Calculated properties

GGA-PBEsol run on ordered Mg0.25Zn0.75Se (P3m1), on the lattice of MgZn3S4 finished: hole effective mass (harmonic mean over directions) = 0.341 m₀
SCAN+rVV10 run on CdSnO2 (Pmm2), at 4 GPa finished: hole effective mass (harmonic mean over directions) = 0.360 m₀
r²SCAN run on ordered Mg0.5Cd0.5S0.5Te0.5 (R3m) finished: hole effective mass (harmonic mean over directions) = 0.359 m₀, polycrystalline shear modulus in the Voigt-Reuss-Hill approximation = 15.91 GPa, polycrystalline Young's modulus (Hill) = 42.88 GPa, elastic stiffness constant C11 = 72.69 GPa, elastic stiffness constant C12 = 34.64 GPa
GGA-PBEsol run on NaCd2InS4 (Cm) (remark: doubtful) finished: hole effective mass (harmonic mean over directions) = 0.646 m₀
rVV10 run on C6H6N2OTe2 (P2_1) (remark: doubtful) finished: hole effective mass (harmonic mean over directions) = 1.986 m₀
HSE run on AgHgSI (Pmma), +2.4% biaxial strain in the (001) plane (remark: doubtful) finished: hole effective mass (harmonic mean over directions) = 1.356 m₀
LAK run on BaPbTiSe4 (P2_1/m) (remark: doubtful) finished: hole effective mass (harmonic mean over directions) = 1.206 m₀
r²SCAN run on ordered MgGe0.5Si0.5N2 (I-4) (remark: doubtful) finished: hole effective mass (harmonic mean over directions) = 1.401 m₀
SCAN run on In5Ga3S8 (Pm) finished: hole effective mass (harmonic mean over directions) = 0.649 m₀
LDA run on H6SeSBr2 (R3m) finished: hole effective mass (harmonic mean over directions) = 0.788 m₀
GGA-PBEsol run on BaKBiTe3 (P2_1/m), on the lattice of BaAgBiTe3 finished: hole effective mass (harmonic mean over directions) = 0.145 m₀
LDA run on calcium tungstate (I4_1/a) (remark: doubtful) finished: hole effective mass (harmonic mean over directions) = 1.960 m₀